DFT results

formula	case	method	remark	result
amorphous InGaZnO4 (cooled at 270 K/ps)	Ga atom (bonded to 4 O; 3.36 Å from the defect) at interstitial H (charge -1; as a hydroxyl; nearest metals Zn at 2.5 Å, In at 2.7 Å, Ga at 2.9 Å, In at 3.0 Å and In at 3.0 Å)	r²SCAN	not checked against measurements; a learned potential made the glass; it may ionize in a larger cell; metals trap two of the electrons, and in HSE06 such forms are almost never as stable as charge +1; without the cell's charged background, about 0.2 eV higher per unit of positive charge; with the core hole its sign may differ	initial-state ΔBE(Ga 1s) vs. the Ga mean in the defect-free film 0.04 eV; Ga 1s binding energy shift in the initial-state approximation, relative to the same atom without the defect 0.12 eV
vacancy left by removing one Al atom from the Al-terminated (100) surface of CsCl-type ScAl	bulk-terminated, minimum-surface-energy termination	r²SCAN	this method missed its lab check on pure metals' adatoms; uses lower magnetic states in which it wasn't relaxed	migration energy E_m 1.25 eV; E_a of diffusion, formation energy included, stoichiometric crystal at 300 °C 1.71 eV
loss of one H atom from adsorbed CH3C(CH3)CH3 to the Ru(0001) surface, leaving CH3C(CH2)CH3* and H*	-	RPBE//rev-vdW-DF2	the saddle is mainly another motion than the bond's breaking	activation energy from the adsorbed reactant 0.38 eV
gas-phase reaction Te(OMe)2 → TeH(OMe) + HCHO	-	PBE0-D3(BJ)	not checked against measurements	ΔH^‡(298 K), single step 170.2 kJ mol⁻¹; Δ‡S (one step, 298 K, 1 bar) -9 J/(mol K)
a free-standing (111) film of 5 cation layers cut from rhombohedral (R3) HfO2	indexed on a 5.1 × 5.1 × 5.1 Å cell, with 1 × (OH⁻ added on the positive face and H⁺ added on the negative face) per 44 Å² cell, faces named by its polarization as cut	r²SCAN+rVV10	not checked against measurements; the film left that phase as it relaxed, and what it became depends on the search	mean cation q_Bader (cation layer 1 from the +P face) 2.64 e; mean cation q_Bader (cation layer 2 from the +P face) 2.66 e; mean cation q_Bader (cation layer 3 from the +P face) 2.66 e; mean cation q_Bader (cation layer 4 from the +P face) 2.66 e; mean cation q_Bader (cation layer 5 from the +P face) 2.64 e
monoclinic-phase HfO2(001) capacitor with Ti3AlC(001) electrodes	Al atom (bonded to 7 Ti at 2.80 to 3.05 Å and 1 Hf at 3.36 Å; in the electrode's outer plane) in a stack	PBEsol ΔSCF on r²SCAN geometries	atoms' shifts narrowly missed their lab check; one small model of the interface; the stack's own moments are left out; the frozen core made Al's shifts 12% off in test molecules	shift in Al 2p binding energy from its average over the electrode's interior aluminum atoms 0.21 eV; initial-state contribution to the Al 2p core-level shift relative to the mean line inside the electrode 0.38 eV; final-state (screening) contribution to the Al 2p binding-energy shift, referenced to the electrode-interior average -0.17 eV
F⁻-promoted Ge–Si bond hydrolysis of the SiGe cluster model Ge(SiH3)(OH)2-SiH3 in water	microsolvated by 3 extra waters, 1 mol/L etchant, associative route	ωB97M-V/SMD//B3LYP-D4	this method missed its lab check	complexation free energy at 25 °C (reactant complex minus separated reactants) 18.0 kJ mol⁻¹; free energy of activation from the separated reactants to the first transition state at 25 °C (Ge–O bond formation with 3 hydrogen transfers) 87.2 kJ mol⁻¹; ΔG(INT1, adduct) at 25 °C relative to separated reactants 78.6 kJ mol⁻¹; ΔG of TS2 vs. separated reactants (Ge–Si cleavage, 25 °C) 133.2 kJ mol⁻¹; Gibbs free energy of the second intermediate (bond cleaved, new group on the central atom) relative to the separated reactants at 25 °C 128.5 kJ mol⁻¹; Gibbs free energy of the product complex relative to the separated reactants at 25 °C -10.6 kJ mol⁻¹
amorphous In-Ga-Zn oxide (In:Ga:Zn = 5:1:6)	In atom (bonded to 6 O; to 5 O without the defect; 2.23 Å from the defect) at an O vacancy (charge +2; the missing O was bonded to 2 In and 2 Zn; nearest metals Zn at 1.9 Å, In at 2.2 Å, In at 2.3 Å, Zn at 2.6 Å and Ga at 3.2 Å)	LAK on r²SCAN geometries	such values missed their lab check, which had only other elements; a learned potential made the glass	C_Q(¹¹⁵In) 313 MHz
bare Mo(110)	C atom (in CH3OS; bonded to 3 H and S) of reacted MeSO3H (split into CH3OS (on Mo), O (on Mo) and OH (on Mo)), coverage 0.89 per nm²	PBEsol ΔSCF on r²SCAN+rVV10 geometries	not checked against measurements; other products may be lower	core-level C 1s binding-energy shift (relative to C bonded to 3 H and S in gaseous MeSO3H, after adding the adsorbate-free surface's work function) -2.40 eV
gaseous MoCp(OMe)	name: (cyclopentadienyl)(methoxo)molybdenum	r²SCAN-D4//ωB97X-D3(BJ)	not checked against measurements	vertical ionization potential 6.03 eV; first adiabatic ionization energy 5.85 eV; VEA 0.30 eV; adiabatic electron affinity EA_ad 0.36 eV; vertical detachment energy of the anion 0.33 eV
AlClF2 adsorbed on the Al-terminated Al3Ti(110) surface	-	detailed balance with unit sticking on rev-vdW-DF2	this method missed its lab check on binding energies	log10 of the desorption rate constant in s⁻¹ at 200 °C -5.5; log10 of the desorption rate constant in s⁻¹ at 300 °C -1.6; log10 of the desorption rate constant in s⁻¹ at 400 °C 1.1
bixbyite In2O3	Zn_In, charge +1, spin 1, on the In site with 6 O at a mean 2.19 Å, about C2 symmetry, nucleus: In with 6 O at 2.12 to 2.27 Å, 2.27 Å from the atom with the most spin, mean of 2 alike	DD-PBE0 on HSE06 geometries	a lower, rearranged state exists	e²Qq/h of ¹¹⁵In 185 MHz; spin density integrated over the atom's Voronoi cell -0.005 electrons